When Pd8Nb3Ti (Immm) is calculated with r²SCAN, the ρ is 10.35 g/cc, the average nearest-neighbour interatomic distance is 2.724 angstrom, the lattice constant a is 4.733 angstrom, the b-axis length is 8.439 angstrom, the cell length c is 9.464 angstrom and the average bond length from Nb to its 10 closest atoms is 2.757 angstrom.
When Al2CdZn2 (I4/mmm) is calculated with r²SCAN, the ρ is 5.468 g/cc, the average nearest-neighbour interatomic distance is 2.615 angstrom, the lattice constant a is 3.913 angstrom, the cell length c is 11.79 angstrom and the average distance from the Cd site to its 8 nearest neighbors is 3.018 angstrom.